Calculated properties

NdCd(110) with a hexagonal La(0001) overlayer was studied in r2SCAN+rVV10, where its work of separation per unit area equals 1.68 J m-2, its shortest interatomic distance across the interface equals 3.17 Å and its work function difference (La minus NdCd) equals -0.18 eV.